Simulation summary

| crystal | case | method | remark | quadrupole coupling C_Q of ²H [MHz] | field-gradient asymmetry η |
|---|---|---|---|---|---|
| a-In–Ga–Zn–O with cation ratio In:Ga:Zn = 10:1:1 | H atom (neighbours Ga at 1.63 Å (which has 3 O), In at 2.39 Å (5 O); nearest O at 2.76 and 2.83 Å) at an O vacancy holding one H (charge +1; as H on metal; the missing O was bonded to 2 In and 1 Ga; nearest metals Ga at 2.0 Å, In at 2.4 Å, In at 2.7 Å, In at 3.1 Å and In at 3.3 Å) | DFT-r2SCAN | such values missed their lab check, which had only other elements; a learned potential made the glass | 0.063 | 0.12 |
| a-InGaZnO4 model prepared by cooling at 3 K/ps | H atom (of a hydroxyl; nearest O at 0.968 and 2.64 Å; its O has Ga at 2.03 Å (which has 5 O), In at 2.26 Å (6 O), Zn at 2.38 Å (5 O)) at interstitial H (charge +1; as a hydroxyl; nearest metals Ga at 2.5 Å, Zn at 2.7 Å, Zn at 2.7 Å, In at 2.8 Å and Zn at 2.8 Å) | DFT-r2SCAN | such values missed their lab check, which had only other elements; a learned potential made the glass | 0.299 | 0.02 |
| amorphous In-Ga-Zn oxide (In:Ga:Zn = 1:2:1) | H atom (neighbours Ga at 1.66 Å (which has 4 O), Ga at 1.75 Å (4 O); nearest O at 2.35 and 2.40 Å) at an O vacancy holding one H (charge -1; as H on metal; the missing O was bonded to 1 In, 2 Ga and 1 Zn; nearest metals Ga at 1.8 Å, In at 2.0 Å, In at 2.2 Å, Zn at 2.5 Å and In at 3.2 Å) | HSE06 on r2SCAN geometries | such values missed their lab check, which had only other elements; a learned potential made the glass; the structure isn't a minimum in HSE06; metals trap two of the electrons, and in HSE06 such forms are almost never as stable as charge +1 | 0.092 | 0.12 |
| a-In–Ga–Zn–O with cation ratio In:Ga:Zn = 2:2:1 | H atom (of a hydroxyl; nearest O at 0.988 and 1.82 Å; its O has In at 2.17 Å (which has 6 O), In at 2.26 Å (5 O), In at 2.46 Å (6 O)) at interstitial H (charge -1; as a hydroxyl; nearest metals Zn at 2.5 Å, In at 2.6 Å, In at 2.6 Å, Zn at 2.9 Å and Ga at 3.0 Å) | HSE06 on r2SCAN geometries | such values missed their lab check, which had only other elements; a learned potential made the glass; metals trap two of the electrons, and in HSE06 such forms are almost never as stable as charge +1; includes a lasting rearrangement of the glass | 0.229 | 0.05 |
| amorphous InZnO_x (In/Zn = 1/2) | H atom (neighbours Zn at 1.65 Å (which has 3 O), In at 1.86 Å (4 O); nearest O at 2.59 and 2.60 Å) at interstitial H (charge -1; as H on metal; nearest metals Zn at 1.6 Å, In at 1.9 Å, Zn at 2.7 Å, Zn at 2.8 Å and Zn at 2.8 Å) | DFT-r2SCAN | such values missed their lab check, which had only other elements; a learned potential made the glass; the structure isn't a minimum in HSE06; usually not the lowest form at this charge | 0.054 | 0.64 |
| a-In–Ga–Zn–O with cation ratio In:Ga:Zn = 1:1:4 | H atom (of a hydroxyl; nearest O at 0.974 and 1.87 Å; its O has Zn at 2.01 Å (which has 4 O), In at 2.19 Å (6 O), Zn at 2.28 Å (5 O)) at an O vacancy holding two H (charge +2; as one H on metal and a hydroxyl; the missing O was bonded to 2 Ga and 1 Zn; nearest metals Ga at 1.8 Å, Zn at 1.9 Å, Ga at 2.0 Å, Ga at 3.2 Å and Ga at 3.4 Å) | HSE06 on r2SCAN geometries | such values missed their lab check, which had only other elements; a learned potential made the glass | 0.262 | 0.04 |
| a-In–Ga–Zn–O with cation ratio In:Ga:Zn = 4:2:3 | H atom (of a hydroxyl; nearest O at 0.983 and 1.86 Å; its O has In at 2.11 Å (which has 6 O), In at 2.24 Å (6 O)) at interstitial H (charge -1; as a hydroxyl; nearest metals In at 2.4 Å, In at 2.5 Å, Ga at 2.9 Å, Ga at 2.9 Å and In at 3.1 Å) | LAK on r2SCAN geometries | such values missed their lab check, which had only other elements; a learned potential made the glass; it may ionize in a larger cell; metals trap two of the electrons, and in HSE06 such forms are almost never as stable as charge +1; includes a lasting rearrangement of the glass | 0.238 | 0.12 |
| a-In–Ga–Zn–O with cation ratio In:Ga:Zn = 5:1:3 | H atom (of a hydroxyl; nearest O at 0.983 and 1.89 Å; its O has Zn at 2.09 Å (which has 4 O), Zn at 2.10 Å (4 O), In at 2.21 Å (5 O)) at an O vacancy holding two H (charge +2; as one H on metal and a hydroxyl; the missing O was bonded to 3 In and 1 Ga; nearest metals Ga at 1.8 Å, In at 2.3 Å, In at 2.3 Å, In at 2.3 Å and In at 3.5 Å) | DFT-r2SCAN | such values missed their lab check, which had only other elements; a learned potential made the glass | 0.241 | 0.04 |
| am-Ga2O3 | H atom (of a hydroxyl; nearest O at 0.968 and 2.42 Å; its O has Ga at 1.92 Å (which has 4 O), Ga at 1.93 Å (5 O)) at interstitial H (charge +1; as a hydroxyl; nearest metals Ga at 2.5 Å, Ga at 2.6 Å, Ga at 2.9 Å, Ga at 3.0 Å and Ga at 3.3 Å) | HSE06 on r2SCAN geometries | such values missed their lab check, which had only other elements; a learned potential made the glass | 0.290 | 0.07 |
| a-In–Ga–Zn–O with cation ratio In:Ga:Zn = 3:1:2 | H atom (neighbours Zn at 1.91 Å (which has 3 O), In at 1.94 Å (5 O); nearest O at 2.63 and 2.66 Å) at an O vacancy holding one H (charge +1; as H on metal; the missing O was bonded to 3 In and 1 Zn; nearest metals Zn at 2.0 Å, In at 2.2 Å, In at 2.5 Å, In at 2.5 Å and In at 3.6 Å) | LAK on r2SCAN geometries | such values missed their lab check, which had only other elements; a learned potential made the glass | 0.042 | 0.12 |
| a-In–Ga–Zn–O with cation ratio In:Ga:Zn = 3:1:1 | H atom (neighbours In at 1.85 Å (which has 4 O), In at 2.04 Å (4 O); nearest O at 2.68 and 2.85 Å) at an O vacancy holding one H (charge +1; as H on metal; the missing O was bonded to 2 In and 1 Zn; nearest metals In at 1.9 Å, In at 2.2 Å, Zn at 3.0 Å, Ga at 3.2 Å and In at 3.7 Å) | LAK on r2SCAN geometries | such values missed their lab check, which had only other elements; a learned potential made the glass; includes a lasting rearrangement of the glass | 0.063 | 0.08 |
| amorphous InGaO_x (In/Ga = 1/5) | H atom (neighbours Ga at 1.64 Å (which has 3 O), Ga at 2.03 Å (4 O); nearest O at 2.50 and 2.62 Å) at an O vacancy holding two H (charge +2; as one H on metal and a hydroxyl; the missing O was bonded to 1 In and 3 Ga; nearest metals Ga at 1.9 Å, Ga at 2.2 Å, Ga at 2.3 Å, In at 2.5 Å and Ga at 3.6 Å) | LAK on r2SCAN geometries | such values missed their lab check, which had only other elements; a learned potential made the glass | 0.071 | 0.14 |
| am-In2O3 | H atom (of a hydroxyl; nearest O at 0.976 and 2.17 Å; its O has In at 2.17 Å (which has 6 O), In at 2.37 Å (6 O), In at 2.45 Å (5 O)) at an O vacancy holding two H (charge +2; as one H on metal and a hydroxyl; the missing O was bonded to 4 In; nearest metals In at 2.0 Å, In at 2.3 Å, In at 2.4 Å, In at 3.0 Å and In at 3.7 Å) | DFT-r2SCAN | such values missed their lab check, which had only other elements; a learned potential made the glass | 0.265 | 0.05 |
| amorphous In-Zn oxide (In:Zn = 1:1) | H atom (neighbours Zn at 1.77 Å (which has 3 O), In at 1.86 Å (5 O); nearest O at 2.61 and 2.64 Å; H at 2.19 Å) at an O vacancy holding two H (charge 0; as two H on metals; the missing O was bonded to 3 In and 1 Zn; nearest metals Zn at 1.9 Å, In at 2.1 Å, In at 2.2 Å, In at 2.7 Å and Zn at 3.2 Å) | DFT-r2SCAN | such values missed their lab check, which had only other elements; a learned potential made the glass | 0.063 | 0.13 |
| amorphous InGaO_x (In/Ga = 1/1) | H atom (of a hydroxyl; nearest O at 0.989 and 1.61 Å; its O has In at 2.11 Å (which has 5 O), In at 2.12 Å (6 O)) at interstitial H (charge -1; as a hydroxyl; nearest metals Ga at 2.6 Å, In at 2.6 Å, In at 2.6 Å, In at 2.7 Å and In at 3.2 Å) | DFT-r2SCAN | such values missed their lab check, which had only other elements; a learned potential made the glass; it may ionize in a larger cell; metals trap two of the electrons, and in HSE06 such forms are almost never as stable as charge +1 | 0.213 | 0.06 |
| amorphous InZnO_x (In/Zn = 2/1) | H atom (neighbours In at 1.91 Å (which has 5 O), In at 1.92 Å (5 O); nearest O at 2.46 and 2.51 Å) at interstitial H (charge -1; as H on metal; nearest metals In at 1.9 Å, In at 1.9 Å, In at 3.0 Å, In at 3.1 Å and In at 3.4 Å) | HSE06 on r2SCAN geometries | such values missed their lab check, which had only other elements; a learned potential made the glass; the structure isn't a minimum in HSE06; usually not the lowest form at this charge | 0.038 | 0.65 |